* Ba2TiSnO6 [Pmm2, no. 25], biaxially strained by +0.75% in the (001) plane: rigid-ion Morse (force field) (remark: doubtful) energy relative to the unstrained structure 1.202 meV/atom, average in-plane stress (tensile positive) 1.888 GPa
* WMoS3Te [P3m1, no. 156], biaxially strained by +2% in the (0001) plane: PBE+D3(BJ) (remark: doubtful: the gap is so narrow that the bands may be inverted) harmonic mean of the directional hole effective masses 0.727 m0
* WSSe [P-3m1, no. 164], -1.5% [11-20] uniaxial strain: PBE+D3(BJ) ⟨ε⊥⟩ 0.239 %
* Sc5AlN6 [P31m, no. 157]: PBE K0 160 GPa